First-principles data

Crystal  Symmetry  Functional  Electronic density of states near the Fermi level (within about 0.4 eV) [states/eV per atom]  Spin polarization around the Fermi energy [%]  Largest atomic spin magnetic moment [μB]
Ru5Co  #164  WC  0.977  -4.71  1.202